DFT results

## Y$_{3}$AsO$_{7}$ in Cmcm
DFT-r2SCAN results
gap slope with pressure: 36.2 meV/GPa
calculated gap slope with log volume: -6.47 eV
calculated least direct gap slope with log volume: -6.84 eV
hydrostatic bulk modulus: 179 GPa

## SrCd$_{2}$Br$_{6}$·8H$_{2}$O in P2$_{1}$2$_{1}$2
r2SCAN+rVV10 results
gap slope with pressure: 67.7 meV/GPa
calculated gap slope with log volume: -1.83 eV
calculated least direct gap slope with log volume: -2.92 eV
hydrostatic bulk modulus: 27.1 GPa

## Y4Zr3O12 in P-1
DFT-r2SCAN results
gap slope with pressure: 12.3 meV/GPa
calculated gap slope with log volume: -2.05 eV
calculated least direct gap slope with log volume: -2.98 eV
hydrostatic bulk modulus: 167 GPa

## Ag$_{2}$ZnF$_{8}$ in P2$_{1}$/c
DFT-r2SCAN results
gap slope with pressure: -49.1 meV/GPa
calculated gap slope with log volume: 1.59 eV
calculated least direct gap slope with log volume: 1.23 eV
hydrostatic bulk modulus: 32.3 GPa